First-principles data

Within MACE-MPA-0 (machine-learned potential), YNbN2 (space group #156) (P3m1 order with 12% unlike pairs) is found to have a vt (polycrystal) of 4.260 km/s and a Debye temperature (elastic) of 607.5 K. V3Ta4 (space group R-3) (on the lattice of V3Mo4) was studied in PBEsol, where its density of states within about 0.4 eV of the Fermi energy equals 1.368 states/eV per atom. K2TeBrCl5 (space group #107) (-1.2% uniaxial strain along [100]) was studied in PET-OMat-S (machine-learned potential), where its atomic volume equals 32.8 Å^3/atom. Nb8In (space group #139) was studied in HSE06, where its compression modulus equals 168 GPa.